First-principles data

## ZnBeS2 (Pmc21, No. 26), holes
HSE06 + spin-orbit coupling results
Seebeck coefficient at 900 K and a carrier concentration of 1e+18 cm⁻³: 660 μV/K
Seebeck coefficient at 900 K and a carrier concentration of 1e+19 cm⁻³: 462 μV/K
Seebeck coefficient at 900 K and a carrier concentration of 1e+20 cm⁻³: 274 μV/K
Seebeck coefficient at 900 K and a carrier concentration of 1e+21 cm⁻³: 134 μV/K

## GaSb, electrons
HSE06 + spin-orbit coupling results
Seebeck coefficient at 900 K and a carrier concentration of 1e+18 cm⁻³: -498 μV/K
Seebeck coefficient at 900 K and a carrier concentration of 1e+19 cm⁻³: -359 μV/K
Seebeck coefficient at 900 K and a carrier concentration of 1e+20 cm⁻³: -195 μV/K

## CsCl-type CdO, holes
r2SCAN + spin-orbit coupling results
remark: The undoped crystal's own electrons and holes change the coefficient by 10 μV/K or more up to 10²¹ per cm³ at 300 K, up to 10²¹ at 600 K and up to 10²¹ at 900 K, and the second set's often at heavier doping and lower temperature too. Those values hang on the overlap, and on giving electrons and holes the same relaxation time. r2SCAN can close a real gap. HSE06 gives these bands no gap
Seebeck coefficient at 900 K and a carrier concentration of 1e+18 cm⁻³: 6 μV/K
Seebeck coefficient at 900 K and a carrier concentration of 1e+19 cm⁻³: 7 μV/K
Seebeck coefficient at 900 K and a carrier concentration of 1e+20 cm⁻³: 17 μV/K
Seebeck coefficient at 900 K and a carrier concentration of 1e+21 cm⁻³: 83 μV/K

## Y2ScN3 (P-3m1, No. 164), electrons
HSE06 + spin-orbit coupling results
Seebeck coefficient at 900 K and a carrier concentration of 1e+18 cm⁻³: -567 μV/K
Seebeck coefficient at 900 K and a carrier concentration of 1e+19 cm⁻³: -393 μV/K
Seebeck coefficient at 900 K and a carrier concentration of 1e+20 cm⁻³: -204 μV/K
Seebeck coefficient at 900 K and a carrier concentration of 1e+21 cm⁻³: -67 μV/K

## Ba(PF6)F (P-1, No. 2), holes
HSE06 + spin-orbit coupling results
Seebeck coefficient at 900 K and a carrier concentration of 1e+18 cm⁻³: 762 μV/K
Seebeck coefficient at 900 K and a carrier concentration of 1e+19 cm⁻³: 564 μV/K
Seebeck coefficient at 900 K and a carrier concentration of 1e+20 cm⁻³: 365 μV/K
Seebeck coefficient at 900 K and a carrier concentration of 1e+21 cm⁻³: 161 μV/K

## C10H12O14Y2 (P-1, No. 2), holes
r2SCAN + spin-orbit coupling results
remark: The holes are so heavy that they may hop rather than move in bands, which the calculation assumes
Seebeck coefficient at 900 K and a carrier concentration of 1e+18 cm⁻³: 755 μV/K
Seebeck coefficient at 900 K and a carrier concentration of 1e+19 cm⁻³: 557 μV/K
Seebeck coefficient at 900 K and a carrier concentration of 1e+20 cm⁻³: 358 μV/K
Seebeck coefficient at 900 K and a carrier concentration of 1e+21 cm⁻³: 157 μV/K

## Zr2SeS3 (Pmn21), electrons
HSE06 + spin-orbit coupling results
Seebeck coefficient at 900 K and a carrier concentration of 1e+18 cm⁻³: -768 μV/K
Seebeck coefficient at 900 K and a carrier concentration of 1e+19 cm⁻³: -572 μV/K
Seebeck coefficient at 900 K and a carrier concentration of 1e+20 cm⁻³: -374 μV/K
Seebeck coefficient at 900 K and a carrier concentration of 1e+21 cm⁻³: -184 μV/K

## PtP2O7 (P21/c, No. 14), electrons
HSE06 + spin-orbit coupling results
Seebeck coefficient at 900 K and a carrier concentration of 1e+18 cm⁻³: -710 μV/K
Seebeck coefficient at 900 K and a carrier concentration of 1e+19 cm⁻³: -512 μV/K
Seebeck coefficient at 900 K and a carrier concentration of 1e+20 cm⁻³: -318 μV/K
Seebeck coefficient at 900 K and a carrier concentration of 1e+21 cm⁻³: -148 μV/K

## ZnP (Pbca, No. 61), electrons
HSE06 + spin-orbit coupling results
Seebeck coefficient at 900 K and a carrier concentration of 1e+18 cm⁻³: -674 μV/K
Seebeck coefficient at 900 K and a carrier concentration of 1e+19 cm⁻³: -476 μV/K
Seebeck coefficient at 900 K and a carrier concentration of 1e+20 cm⁻³: -282 μV/K
Seebeck coefficient at 900 K and a carrier concentration of 1e+21 cm⁻³: -113 μV/K

## Ag2MgSnSe4 (I-4), holes
HSE06 + spin-orbit coupling results
Seebeck coefficient at 900 K and a carrier concentration of 1e+18 cm⁻³: 695 μV/K
Seebeck coefficient at 900 K and a carrier concentration of 1e+19 cm⁻³: 498 μV/K
Seebeck coefficient at 900 K and a carrier concentration of 1e+20 cm⁻³: 308 μV/K
Seebeck coefficient at 900 K and a carrier concentration of 1e+21 cm⁻³: 147 μV/K

## Ca2GeO4 (Fddd), electrons
r2SCAN + spin-orbit coupling results
Seebeck coefficient at 900 K and a carrier concentration of 1e+18 cm⁻³: -531 μV/K
Seebeck coefficient at 900 K and a carrier concentration of 1e+19 cm⁻³: -334 μV/K
Seebeck coefficient at 900 K and a carrier concentration of 1e+20 cm⁻³: -153 μV/K

## ZnIn3AsTe4 (P1, No. 1), electrons
r2SCAN + spin-orbit coupling results
Seebeck coefficient at 900 K and a carrier concentration of 1e+18 cm⁻³: -405 μV/K
Seebeck coefficient at 900 K and a carrier concentration of 1e+19 cm⁻³: -236 μV/K
Seebeck coefficient at 900 K and a carrier concentration of 1e+20 cm⁻³: -158 μV/K

## half-Heusler YPdSb (F-43m, No. 216), holes
r2SCAN + spin-orbit coupling results
remark: The undoped crystal's own electrons and holes change the coefficient by 10 μV/K or more up to 10¹⁸ per cm³ at 300 K, up to 10¹⁹ at 600 K and up to 10²⁰ at 900 K, and the second set's often at heavier doping and lower temperature too. Those values hang on the gap, and on giving electrons and holes the same relaxation time. HSE06 gives these bands a gap of 0.34 eV
Seebeck coefficient at 900 K and a carrier concentration of 1e+18 cm⁻³: 23 μV/K
Seebeck coefficient at 900 K and a carrier concentration of 1e+19 cm⁻³: 55 μV/K
Seebeck coefficient at 900 K and a carrier concentration of 1e+20 cm⁻³: 146 μV/K

## K2Au2SnS4 (P-1, No. 2), electrons
r2SCAN + spin-orbit coupling results
Seebeck coefficient at 900 K and a carrier concentration of 1e+18 cm⁻³: -576 μV/K
Seebeck coefficient at 900 K and a carrier concentration of 1e+19 cm⁻³: -379 μV/K
Seebeck coefficient at 900 K and a carrier concentration of 1e+20 cm⁻³: -199 μV/K
Seebeck coefficient at 900 K and a carrier concentration of 1e+21 cm⁻³: -92 μV/K

## LiSr2Ge3 (Fmmm, No. 69), holes
r2SCAN + spin-orbit coupling results
remark: The undoped crystal's own electrons and holes change the coefficient by 10 μV/K or more up to 10²⁰ per cm³ at 300 K, up to 10²¹ at 600 K and up to 10²¹ at 900 K, and the second set's often at heavier doping and lower temperature too. Those values, of which some even have their sign reversed, hang on the overlap, and on giving electrons and holes the same relaxation time. r2SCAN can close a real gap. HSE06 gives these bands no gap
Seebeck coefficient at 900 K and a carrier concentration of 1e+18 cm⁻³: -28 μV/K
Seebeck coefficient at 900 K and a carrier concentration of 1e+19 cm⁻³: -28 μV/K
Seebeck coefficient at 900 K and a carrier concentration of 1e+20 cm⁻³: -24 μV/K
Seebeck coefficient at 900 K and a carrier concentration of 1e+21 cm⁻³: 11 μV/K

## Zn2SnO4 (Cmmm, No. 65), holes
r2SCAN + spin-orbit coupling results
remark: The undoped crystal's own electrons and holes change the coefficient by 10 μV/K or more up to 10¹⁸ per cm³ at 900 K, and the second set's often at heavier doping and lower temperature too. Those values hang on the gap, and on giving electrons and holes the same relaxation time. r2SCAN usually makes a gap too narrow. HSE06 gives these bands a gap of 2.49 eV
Seebeck coefficient at 900 K and a carrier concentration of 1e+18 cm⁻³: 814 μV/K
Seebeck coefficient at 900 K and a carrier concentration of 1e+19 cm⁻³: 638 μV/K
Seebeck coefficient at 900 K and a carrier concentration of 1e+20 cm⁻³: 440 μV/K
Seebeck coefficient at 900 K and a carrier concentration of 1e+21 cm⁻³: 241 μV/K

## CaSnO3 (R-3, No. 148), holes
r2SCAN + spin-orbit coupling results
Seebeck coefficient at 900 K and a carrier concentration of 1e+18 cm⁻³: 908 μV/K
Seebeck coefficient at 900 K and a carrier concentration of 1e+19 cm⁻³: 710 μV/K
Seebeck coefficient at 900 K and a carrier concentration of 1e+20 cm⁻³: 512 μV/K
Seebeck coefficient at 900 K and a carrier concentration of 1e+21 cm⁻³: 313 μV/K

## Ba2TeSe (R-3m), electrons
r2SCAN + spin-orbit coupling results
Seebeck coefficient at 900 K and a carrier concentration of 1e+18 cm⁻³: -638 μV/K
Seebeck coefficient at 900 K and a carrier concentration of 1e+19 cm⁻³: -440 μV/K
Seebeck coefficient at 900 K and a carrier concentration of 1e+20 cm⁻³: -247 μV/K
Seebeck coefficient at 900 K and a carrier concentration of 1e+21 cm⁻³: -90 μV/K

## AgBO2 (C2/c, No. 15), electrons
r2SCAN + spin-orbit coupling results
Seebeck coefficient at 900 K and a carrier concentration of 1e+18 cm⁻³: -619 μV/K
Seebeck coefficient at 900 K and a carrier concentration of 1e+19 cm⁻³: -421 μV/K
Seebeck coefficient at 900 K and a carrier concentration of 1e+20 cm⁻³: -230 μV/K
Seebeck coefficient at 900 K and a carrier concentration of 1e+21 cm⁻³: -82 μV/K

## K2CdCr2O8·2H2O (P-1, No. 2), electrons
HSE06 + spin-orbit coupling results
Seebeck coefficient at 900 K and a carrier concentration of 1e+18 cm⁻³: -798 μV/K
Seebeck coefficient at 900 K and a carrier concentration of 1e+19 cm⁻³: -600 μV/K
Seebeck coefficient at 900 K and a carrier concentration of 1e+20 cm⁻³: -402 μV/K
Seebeck coefficient at 900 K and a carrier concentration of 1e+21 cm⁻³: -203 μV/K

## Sr3CrN3 (P63/m, No. 176), holes
HSE06 + spin-orbit coupling results
Seebeck coefficient at 900 K and a carrier concentration of 1e+18 cm⁻³: -12 μV/K
Seebeck coefficient at 900 K and a carrier concentration of 1e+19 cm⁻³: -12 μV/K
Seebeck coefficient at 900 K and a carrier concentration of 1e+20 cm⁻³: -12 μV/K
Seebeck coefficient at 900 K and a carrier concentration of 1e+21 cm⁻³: -11 μV/K

## Na2Sn(C2O4)2 (C2/c, No. 15), electrons
r2SCAN + spin-orbit coupling results
Seebeck coefficient at 900 K and a carrier concentration of 1e+18 cm⁻³: -796 μV/K
Seebeck coefficient at 900 K and a carrier concentration of 1e+19 cm⁻³: -597 μV/K
Seebeck coefficient at 900 K and a carrier concentration of 1e+20 cm⁻³: -399 μV/K
Seebeck coefficient at 900 K and a carrier concentration of 1e+21 cm⁻³: -200 μV/K

## SrBiF5 (C2/c, No. 15), holes
HSE06 + spin-orbit coupling results
Seebeck coefficient at 900 K and a carrier concentration of 1e+18 cm⁻³: 722 μV/K
Seebeck coefficient at 900 K and a carrier concentration of 1e+19 cm⁻³: 524 μV/K
Seebeck coefficient at 900 K and a carrier concentration of 1e+20 cm⁻³: 325 μV/K
Seebeck coefficient at 900 K and a carrier concentration of 1e+21 cm⁻³: 131 μV/K

## Sr3WO6 (C2/m, No. 12), holes
HSE06 + spin-orbit coupling results
Seebeck coefficient at 900 K and a carrier concentration of 1e+18 cm⁻³: 861 μV/K
Seebeck coefficient at 900 K and a carrier concentration of 1e+19 cm⁻³: 663 μV/K
Seebeck coefficient at 900 K and a carrier concentration of 1e+20 cm⁻³: 465 μV/K
Seebeck coefficient at 900 K and a carrier concentration of 1e+21 cm⁻³: 272 μV/K